Computed values

compound  symmetry  case  lab value  method  ΔEf [eV per atom]
Li3LaSb2  P-3m1  no spin  -  r²SCAN+rVV10  -1.02
CaCoH₆LiO₆  P1, triclinic  -  -  r²SCAN+rVV10  -1.55
B₄SZr₃  P6̄m2, hexagonal  -  -  GGA-PBE  -1.16
FMnO  Pmmn, orthorhombic  -  -  r²SCAN+rVV10  -2.39
Cl₃F₃S  I4̄, tetragonal  -  -  r²SCAN+D4  -0.86
CuGaI₄  I4̄, tetragonal  -  -  r²SCAN+D4  -0.46
BrFe₂O  P4/mmm, tetragonal  -  -  r²SCAN+rVV10  -0.60
Fe2BeSi  Fm-3m  no spin  -  r²SCAN  -0.13
Rb₂S  P4₂/mnm, tetragonal  -  Rb2S (Fm-3m): formation enthalpy -361 kJ/mol (298 K)  r²SCAN+rVV10  -1.09
O₄TaV  Cmmm, orthorhombic  -  -  r²SCAN  -2.90
CuIr₂Os₇  P6̄m2, hexagonal  -  -  GGA-PBE  0.01
HfReSi  P-62m  -  -  GGA-PBE  -0.76